Calculated properties

Task: estimate the rev-vdW-DF2 result for the reaction Ni(Me-amd)2(g) + BH3(g) → Ni(s) + BH2N(C(CH3)(NCH3))(CH3)(g) + HMe-amd(g) (HMe-amd: N,N'-dimethylacetamidine, Me-amd: N,N'-dimethylacetamidinate) (remark: this method missed its lab check, putting depositions too far uphill).
Answer: reaction energy without zero-point or thermal corrections -2.80 eV, Gibbs free energy of reaction at 200 °C and 1 bar partial pressure of each gas -2.65 eV, Gibbs free energy of reaction at 300 °C and 1 bar partial pressure of each gas -2.65 eV and Gibbs free energy of reaction at 400 °C and 1 bar partial pressure of each gas -2.64 eV

Task: estimate the r2SCAN+rVV10//rev-vdW-DF2 result for the reaction 2 Ni(acac)2(g) + 7 AlH3(N(CH3)3)(g) → Ni2Al3(s) + 4 AlH2(acac)(g) + 7 N(CH3)3(g) + 13/2 H2(g) (acac: acetylacetonate) (remark: this method missed its lab check, putting depositions too far uphill).
Answer: reaction energy without zero-point or thermal corrections -8.05 eV, Gibbs free energy of reaction at 200 °C and 1 bar partial pressure of each gas -13.76 eV, Gibbs free energy of reaction at 300 °C and 1 bar partial pressure of each gas -14.84 eV and Gibbs free energy of reaction at 400 °C and 1 bar partial pressure of each gas -15.94 eV

Q: What does rev-vdW-DF2 give for CoH(PF3)4(gas) + 2 SiHCl3(gas) + (3/2) H2(gas) → CoSi2(solid) + 4 PF3(gas) + 6 HCl(gas) (remark: this method missed its lab check, putting depositions too far uphill)?
A: The reaction energy without zero-point or thermal corrections is 5.13 eV, the Gibbs free energy of reaction at 200 °C and 1 bar partial pressure of each gas is 0.90 eV, the Gibbs free energy of reaction at 300 °C and 1 bar partial pressure of each gas is 0.09 eV and the Gibbs free energy of reaction at 400 °C and 1 bar partial pressure of each gas is -0.72 eV.

Q: What does optB88-vdW//rev-vdW-DF2 give for the reaction Ru(tmm)(CO)3(g) + 11 H2O(g) → Ru(s) + 7 CO2(g) + 14 H2(g) (tmm: trimethylenemethane) (remark: this method missed its lab check, putting depositions too far uphill)?
A: The reaction energy without zero-point or thermal corrections is 3.16 eV, the Gibbs free energy of reaction at 200 °C and 1 bar partial pressure of each gas is -3.69 eV, the Gibbs free energy of reaction at 300 °C and 1 bar partial pressure of each gas is -4.61 eV and the Gibbs free energy of reaction at 400 °C and 1 bar partial pressure of each gas is -5.57 eV.

Q: What does r2SCAN+rVV10//rev-vdW-DF2 give for the reaction Co(CH2CHCH2)(CO)3(g) + 1/6 (CH3)2NNH2(g) → Co(s) + 3/2 CH2CCH2(g) + 3/2 CO2(g) + 1/3 HCN(g) (remark: this method missed its lab check, putting depositions too far uphill)?
A: The reaction energy without zero-point or thermal corrections is 1.43 eV, the Gibbs free energy of reaction at 200 °C and 1 bar partial pressure of each gas is -0.13 eV, the Gibbs free energy of reaction at 300 °C and 1 bar partial pressure of each gas is -0.42 eV and the Gibbs free energy of reaction at 400 °C and 1 bar partial pressure of each gas is -0.71 eV.

Q: What does rev-vdW-DF2 give for the reaction MoOCl4(g) + 3 SiH3CH3(g) → MoSi2(s) + SiCl4(g) + CO(g) + 6 H2(g) + 2 CH3(g) (remark: this method missed its lab check, putting depositions too far uphill)?
A: The reaction energy without zero-point or thermal corrections is 2.77 eV, the Gibbs free energy of reaction at 200 °C and 1 bar partial pressure of each gas is -1.19 eV, the Gibbs free energy of reaction at 300 °C and 1 bar partial pressure of each gas is -1.87 eV and the Gibbs free energy of reaction at 400 °C and 1 bar partial pressure of each gas is -2.57 eV.

Task: estimate the r2SCAN+rVV10//rev-vdW-DF2 result for the reaction Ir(CH2CHCH2)(CO)3(g) + 17/4 O2(g) → Ir(s) + 3 CO2(g) + 3 CO(g) + 5/2 H2O(g) (remark: this method missed its lab check, putting depositions too far uphill).
Answer: reaction energy without zero-point or thermal corrections -15.82 eV, Gibbs free energy of reaction at 200 °C and 1 bar partial pressure of each gas -17.87 eV, Gibbs free energy of reaction at 300 °C and 1 bar partial pressure of each gas -18.28 eV and Gibbs free energy of reaction at 400 °C and 1 bar partial pressure of each gas -18.70 eV

Task: estimate the rev-vdW-DF2 result for the reaction Rh(EtCp)(cod)(g) + 9/2 CH3OH(g) → Rh(s) + 15/2 C2H4(g) + 9/2 HCHO(g) (cod: 1,5-cyclooctadiene) (remark: this method missed its lab check, putting depositions too far uphill).
Answer: reaction energy without zero-point or thermal corrections 7.89 eV, Gibbs free energy of reaction at 200 °C and 1 bar partial pressure of each gas 1.71 eV, Gibbs free energy of reaction at 300 °C and 1 bar partial pressure of each gas 0.60 eV and Gibbs free energy of reaction at 400 °C and 1 bar partial pressure of each gas -0.49 eV